First-principles data

| Compound | Symmetry | System | Functional | Remark | Substitutional energy [eV] |
|---|---|---|---|---|---|
| Zr2GaC | R3m, no. 160 | Li substituting for Ga, 1 of 7 replaced | r2SCAN+SOC | - | 1.84 |
| ordered LaAs0.8Sb0.2 | Immm, no. 71 | Te substituting for As (site 1 of 2), 1 of 12 replaced | DFT-PBEsol | doubtful: it relaxed to a cell whose proportions differ from the given one's by over 8% | -0.75 |